Calculated properties

We ran DFT-r2SCAN on dissolved Pt in NiAl (Pm-3m) (rich limits set by the pure elements or spontaneous vacancies, ignoring other compounds) (remark: this method missed its lab check) and found that its Ni-rich equilibrium activation enthalpy of diffusion via V_Ni, with its most stable site as the zero of energy is 4.02 eV and its Q (V_Ni mechanism, equilibrium, Al-rich, from the most stable site) is 2.95 eV.
When Y dissolved in Ni1 Si1 (Pnma, orthorhombic) (rich conditions defined by equilibrium with the elemental solids or by vacancy formation energies falling to zero, other intermetallic or compound phases disregarded) is calculated with PBEsol on r2SCAN geometries (remark: the same calculation in r2SCAN missed its lab check; this route is in doubt), the Ni-rich equilibrium activation enthalpy of diffusion via V_Ni, with its most stable site as the zero of energy is 5.91 eV and the Q (V_Ni mechanism, equilibrium, Si-rich, from the most stable site) is 2.36 eV.